formula, case, functional, remark, "Zn 1s binding energy shift without final-state effects, relative to the Zn average in the defect-free film [eV]", change in the atom's initial-state Zn 1s binding energy on introducing the defect [eV]
amorphous InGaZnO4 with a low mass density of 5.53 g cm⁻³, "Zn atom (bonded to 4 O; 3.47 Å from the defect) at interstitial H (charge +1; as a hydroxyl; nearest metals Zn at 2.3 Å, Ga at 2.4 Å, Zn at 2.8 Å, Zn at 2.9 Å and Zn at 3.1 Å)", r2SCAN meta-GGA, "not checked against measurements; a learned potential made the glass; without the cell's charged background, about 0.2 eV higher per unit of positive charge; with the core hole its sign may differ", 0.35, 0.07